DFT results

cadmium metasilicate (CdSiO3) (space group R-3) by GGA-PBEsol => energy of formation -2.10 eV per atom [expt.: CdSiO3 (phase not stated): formation enthalpy = -1189 kJ/mol, or -2.465 eV/atom (298 K)]
Sb2Ga2STe5 (space group Cm) by r2SCAN+D3(BJ) => energy of formation -0.20 eV per atom
GaIn5Se3S3 (space group P3m1) by rVV10 => energy of formation -0.55 eV per atom
CdZn2SSe2 (space group I-4m2) by HSE06 hybrid DFT => energy of formation -0.84 eV per atom
GaAuZr (space group P6_3mc) by AM05 (remark: doubtful: it includes the strain energy of another functional's geometry) => energy of formation -0.65 eV per atom
PtSnHfSe6 (space group Cm), 2D sheet, thickness 1 layer by MACE-MPA-0+D3(BJ) (machine-learned potential) => energy of formation -0.57 eV per atom
Mg3Ru (space group I4/mmm) by GGA-PBEsol => energy of formation 0.08 eV per atom
La2SeF2Cl2 (space group R-3m), 2D sheet, thickness 1 layer by PET-MAD-S 1.6+D3(BJ) (machine-learned potential) => energy of formation -3.36 eV per atom